With PBEsol on HSE06 geometries, we obtain for a C-on-O substitution complexed with a vacant O site (C_O–Va_O) in m-ZrO2 (charge -1, spin 1/2, on the O site with 4 Zr at a mean 2.21 Å and the O site with 3 Zr at a mean 2.09 Å, about C1 symmetry, nucleus: Zr with 7 O at 2.06 to 2.28 Å, 3.39 Å from the atom with the most spin) (remark: hardly checked against measurements for such a metal; the orbital term is left out, and may be large; the isotropic part lacks core polarization) a ⁹¹Zr dipolar hyperfine term T (A∥ = a_iso + 2T) of -0.45 MHz.